{"formula": "EuRh₄SbAs₂", "sg": "P4/mmm", "xc": "r2SCAN", "modulus of rigidity (G) [GPa]": 45, "Young's modulus E [GPa]": 118}
{"formula": "TiFeNi₂", "sg": "P6₃/mmc", "xc": "r2SCAN", "E_f [eV atom⁻¹]": -0.26}
{"formula": "KPdS₂", "sg": "C2/m", "xc": "r²SCAN+rVV10", "phonon frequency with the largest IR intensity [1/cm]": 316, "maximum IR mode intensity [km/mol per formula unit]": 276, "volume-normalised total infrared band strength [km/mol per Å³]": 5.74, "relative contribution of the strongest band to the total infrared intensity [%]": 53, "ω_max(Γ) without LO-TO splitting [1/cm]": 410}
{"formula": "TcP₂O₇", "sg": "C2/c", "xc": "r2SCAN", "mass density [g/cm³]": 3.88, "energy relative to competing phases [meV/atom]": 8, "cohesive energy (E_coh) [eV atom⁻¹]": 5.42}
{"formula": "CsTlV₂F₆", "sg": "P-6m2", "xc": "r²SCAN+U", "atomic volume [Å³ per atom]": 17.4}
{"formula": "ZrTi₄N₄", "sg": "I4/m", "xc": "r2SCAN", "net spin moment [Bohr magnetons per atom]": 0.00}
{"formula": "gold trifluoride", "sg": "Cmcm", "xc": "r²SCAN+rVV10", "net spin moment [Bohr magnetons per atom]": 0.00}
{"formula": "AgHgSBr", "sg": "Pmc21", "xc": "r²SCAN+rVV10", "E_f [eV atom⁻¹]": -0.35}
{"formula": "CuGa₃P₂Se₂", "sg": "P-4m2", "xc": "r2SCAN", "net spin moment [Bohr magnetons per atom]": 0.00}
{"formula": "ScZrSi₂", "sg": "P2₁/m", "xc": "derived from the RPA on formation and cohesion (on PBEsol's orbitals)", "heat released on formation per unit weight in the random phase approximation [kJ/g]": 1.747}
{"formula": "lithium triborate", "sg": "P2₁2₁2₁", "xc": "r2SCAN", "calculated lowest direct bandgap [eV]": 8.78, "lab value": "LiB3O5 (Pna21): band gap 7.75 eV (298 K, direct)"}
{"formula": "Cs₂In₂ClF₅", "sg": "I4mm", "xc": "HSE06", "calculated lowest direct bandgap [eV]": 4.41}